At the DFT-HSE06 level, Pd₅Hf in Cmmm (remark: without LO-TO splitting) shows a top zone-centre optical mode of 201 cm^-1.

According to PET-OMat-S (machine-learned potential), NbHf₃C₂Si₂ in P3m1 (remark: without LO-TO splitting) has a top zone-centre optical mode of 601 cm^-1.

According to DFT-PBEsol, HgNaFrS₂ in I-4m2 (remark: without LO-TO splitting) has a top zone-centre optical mode of 275 cm^-1.

According to DFT-r2SCAN, In3GaSbAs3 in R3m (remark: without LO-TO splitting) has a top zone-centre optical mode of 248 cm^-1.

At the DFT-r2SCAN level, Sn₂SrBaS₄ in P2/m (lattice parameters set to BaSrSn₂Se₄ values) (remark: without LO-TO splitting) shows a top zone-centre optical mode of 217 cm^-1.

According to DFT-r2SCAN, Cu2HgSnS4 in I-42m (+1.5% biaxial strain in the (001) plane) (remark: without LO-TO splitting) has a top zone-centre optical mode of 339 cm^-1.

At the DFT-PBEsol level, AlNaSi in P-6m2 (remark: without LO-TO splitting) shows a top zone-centre optical mode of 458 cm^-1.

At the MACE-MPA-0 (machine-learned potential) level, Ru₂TbB₂ in I4/mmm (remark: without LO-TO splitting) shows a top zone-centre optical mode of 582 cm^-1.